Computed values

Task: estimate the LDA result for the point defect Cl_S (site 5 of 5) in HgZn5S5Se (P3m1) (1 in 20) (remark: doubtful: it includes the strain energy of another functional's geometry).
Answer: energy of substitution 1.2 eV

Task: estimate the r²SCAN+SOC result for the point defect S_Se in Hf5Se4 (I4/m) (1 in 12) (remark: doubtful: it includes the strain energy of another functional's geometry).
Answer: energy of substitution -0.4 eV